DFT results

ZnIn2Ga (space group P4/mmm) by DFT-r2SCAN -> dNN(Zn–In) 3.01 Å, dNN(In–Ga) 3.13 Å
ZrFeBC (space group P4/nmm) by DFT-r2SCAN -> dNN(B–C) 1.53 Å, dNN(Fe–B) 2.12 Å, dNN(Zr–C) 2.22 Å
Co₃Fe (space group Pmma) by DFT-r2SCAN -> dNN(Co–Co) 2.42 Å, dNN(Fe–Co) 2.42 Å
C16H8Br6IS12 (space group P-1) by r2SCAN+rVV10 -> dNN(C–H) 1.09 Å, dNN(C–C) 1.35 Å, dNN(C–S) 1.73 Å, dNN(C–Br) 1.86 Å, dNN(I–Br) 2.72 Å